{"compound": "rhombohedral AlF₃(101̄4) on top of cubic Pt(110)", "method": "r2SCAN+rVV10", "remark": "an idealized interface; this method failed its lab check", "inverse interface capacitance with relaxed ions [m²/F]": -3.7, "added equivalent oxide thickness with relaxed ions [Å]": -1.3}